DFT results

Q: What does a mean-field microkinetic model on r²SCAN+rVV10//rev-vdW-DF2 (worse than guessing on published processes) give for thermal ALD of NbSi₂ on its own Si-terminated (101̄2) face with the niobium precursor Nb(N(CH₃)₂)5 followed by the co-reactants SiCl₄ and then H₂ (doses: 10 Pa for 2 s then 100 Pa for 10 s then 100 Pa for 10 s, with 5 s purges) (remark: this model missed its lab check; growth from the precursor alone may be false; the model has no sink for the precursor's carbon, so any that stays limits growth; some by-products' volatility is assumed; saturation is unsure, as dense layers rebuild the surface; no growth of NbSi2, with solid Nb6C5 favoured; that may be false, as this functional puts deposition too far uphill; not yet steady; deposition starts late, within 200 more cycles)?
A: The net per-cycle Nb growth at 300 °C is 0.00 atoms/nm² and the net per-cycle Si growth at 300 °C is 0.00 atoms/nm².